formula & space group & system & method & remark & isotropic ¹⁷O HFCC [MHz] & oxygen-17 anisotropic hyperfine constant b, defined by A∥ = a + 2b [MHz] & ¹⁷O quadrupole coupling constant [MHz] & asymmetry parameter η & N↑ − N↓ in the atom's Voronoi cell [electrons] & PAW-sphere s spin population of the atom [electrons] \\
\hline
quartz (silica) & P3221, no. 154 & substitutional germanium impurity at the silicon site neighboring an oxygen monovacancy, charge +1, spin 1/2, about C1 symmetry, nucleus: O with 1 Si at 1.61 Å and 1 Ge at 1.75 Å, 1.75 Å from the atom with the most spin, the 3rd highest in isotropic coupling's size of 3 such & HSE06 & this charge is never the stable one & -40.5 & -21.7 & -6.06 & 0.58 & 0.120 & 0.005 \\